the Cu-Au-Ga compound CuAuGa4 (P4/mmm) was studied in r2SCAN, where its E_form equals -0.16 eV/atom.
nickel manganese selenide (Ni3MnSe8) (R-3m) was studied in r2SCAN+rVV10, where its E_form equals -0.39 eV/atom.
the Ni-Pd-In compound NiPd14In (Amm2) was studied in r2SCAN, where its E_form equals -0.09 eV/atom.
the Sc-Ir-Ag compound Sc4IrAg (F-43m) was studied in r2SCAN, where its E_form equals -0.53 eV/atom.
Within r2SCAN, terbium dysprosium yttrium nitride (TbDy2YN4) (P2/m) is found to have an E_form of -1.97 eV/atom.
Within r2SCAN, the La-Au-Zn compound La3Au2Zn (Cmmm) is found to have an E_form of -0.67 eV/atom.
YbPuO4 (R-3m) was studied in r2SCAN, where its E_form equals -3.34 eV/atom.
the Au-In-Sn compound AuIn6Sn2 (P-62m) was studied in r2SCAN, where its E_form equals -0.04 eV/atom.
the Ba-Ru-Zn compound BaRuZn3 (Imma) was studied in r2SCAN, where its E_form equals -0.19 eV/atom.
Within r2SCAN+rVV10, potassium mercury bromide (KHg5Br11) (C2/m) is found to have an E_form of -0.71 eV/atom.
Within r2SCAN, the Mg-Ti-Ir-In compound MgTiIrIn (F-43m) is found to have an E_form of -0.49 eV/atom.
Within r2SCAN+rVV10, rubidium thallium mercury bromide (Rb2Tl2HgBr6) (C2/m) is found to have an E_form of -1.17 eV/atom.
rubidium sodium silver bromide (RbNa2AgBr4) (Cmcm) was studied in r2SCAN+rVV10, where its E_form equals -1.48 eV/atom.
the Au-Al-Bi compound Au6AlBi (P4/mmm) was studied in r2SCAN, where its E_form equals -0.09 eV/atom.
KC6O3NH2Cl2 (P-1) was studied in r2SCAN+rVV10, where its E_form equals -0.40 eV/atom.
Within r2SCAN, the Ba-Rh-Ag-Au compound Ba6RhAgAu2 (R3) is found to have an E_form of -0.42 eV/atom.
Within r2SCAN, the Cr-Mn-Co compound CrMn6Co5 (Cmmm) is found to have an E_form of -0.15 eV/atom.
Within r2SCAN+rVV10, Sc2Te (C2/m) is found to have an E_form of -0.87 eV/atom.
PdAg2Zn3 (Cmmm) was studied in r2SCAN, where its E_form equals -0.21 eV/atom.
Within r2SCAN, C36 HfFe2 (P63/mmc) is found to have an E_form of -0.25 eV/atom.
Sr2Cu15Ga2 (R-3m) was studied in r2SCAN, where its E_form equals -0.05 eV/atom.
Within r2SCAN, the Nb-Co-Zn compound Nb2Co3Zn (P63/mmc) is found to have an E_form of -0.10 eV/atom.
Within r2SCAN, AuK2O6Te (C2/m) is found to have an E_form of -1.05 eV/atom.
Within r2SCAN+U, Li4Ni5Co3O16 (Cm) is found to have an E_form of -1.25 eV/atom.
Within r2SCAN, magnesium zinc iridium oxide (Mg2ZnIrO6) (R3) is found to have an E_form of -1.79 eV/atom.
Within r2SCAN, the Zr-Pt-Cu compound ZrPt2Cu (P4/mmm) is found to have an E_form of -0.84 eV/atom.
Within r2SCAN, Li6AmO6 (R-3m) is found to have an E_form of -2.17 eV/atom.
magnesium mercury bromide (Mg5HgBr12) (C2/m) was studied in r2SCAN+rVV10, where its E_form equals -1.51 eV/atom.
Ra3SrPo4 (Cmmm) was studied in r2SCAN+rVV10, where its E_form equals -1.74 eV/atom.
Within r2SCAN, hafnium zirconium copper antimonide (Hf3Zr3CuSb2) (P-62m) is found to have an E_form of -0.47 eV/atom.
Within r2SCAN, CuO7Ra2Si2 (P-421m) is found to have an E_form of -2.74 eV/atom.
Within r2SCAN+U, calcium yttrium titanium oxide (CaYTi2O6) (Pc) is found to have an E_form of -3.53 eV/atom.